Computed values

gaseous SiF3(StBu) (name: (tert-butanethiolato)trifluorosilane) was studied in ωB97M-V//ωB97X-D3(BJ), where its C 2p character of the excess-electron orbital in the fragmented anion equals 72 %, its H 1s character of the excess-electron orbital in the fragmented anion equals 24 % and its RMS radius of the excess-electron orbital in the fragmented anion equals 1.7 angstrom.
Within ωB97M-V//ωB97X-D3(BJ), gaseous Ru(C2Me2)(CO)4 (name: (2-butyne)tetracarbonylruthenium) is found to have a C 2p character of the excess-electron orbital in the fragmented anion of 42 %, a Ru 4d character of the excess-electron orbital in the fragmented anion of 20 %, an O 2p character of the excess-electron orbital in the fragmented anion of 19 %, a C 2s character of the excess-electron orbital in the fragmented anion of 9 %, a portion of the attached electron's MO in the fragmented anion not spanned by the occupied free-atom shells of 7 % and an RMS radius of the excess-electron orbital in the fragmented anion of 2.1 angstrom.
Within ωB97M-V//ωB97X-D3(BJ), gaseous CHFCl2 (name: dichlorofluoromethane) is found to have a C 2p character of the excess-electron orbital in the fragmented anion of 65 %, a Cl 3p character of the excess-electron orbital in the fragmented anion of 13 %, a F 2p character of the excess-electron orbital in the fragmented anion of 10 %, a C 2s character of the excess-electron orbital in the fragmented anion of 7 %, a portion of the attached electron's MO in the fragmented anion not spanned by the occupied free-atom shells of 6 % and an RMS radius of the excess-electron orbital in the fragmented anion of 1.3 angstrom.
gaseous Ni(CO)3(PH3) (name: tricarbonyl(phosphine)nickel) was studied in ωB97M-V//ωB97X-D3(BJ), where its C 2p character of the excess-electron orbital in the fragmented anion equals 60 %, its O 2p character of the excess-electron orbital in the fragmented anion equals 23 %, its portion of the attached electron's MO in the fragmented anion not spanned by the occupied free-atom shells equals 12 % and its RMS radius of the excess-electron orbital in the fragmented anion equals 2.4 angstrom.
Within ωB97M-V//ωB97X-D3(BJ), gaseous CHF2CHF2 (name: 1,1,2,2-tetrafluoroethane) (remark: the ion is at best metastable) is found to have a C 2p character of the excess-electron orbital in the fragmented anion of 74 %, a F 2p character of the excess-electron orbital in the fragmented anion of 21 %, a portion of the attached electron's MO in the fragmented anion not spanned by the occupied free-atom shells of 4 % and an RMS radius of the excess-electron orbital in the fragmented anion of 1.3 angstrom.
gaseous CHFClBr (name: bromochlorofluoromethane) was studied in ωB97M-V//ωB97X-D3(BJ), where its C 2p character of the excess-electron orbital in the fragmented anion equals 66 %, its Cl 3p character of the excess-electron orbital in the fragmented anion equals 12 %, its F 2p character of the excess-electron orbital in the fragmented anion equals 9 %, its C 2s character of the excess-electron orbital in the fragmented anion equals 7 %, its portion of the attached electron's MO in the fragmented anion not spanned by the occupied free-atom shells equals 6 % and its RMS radius of the excess-electron orbital in the fragmented anion equals 1.3 angstrom.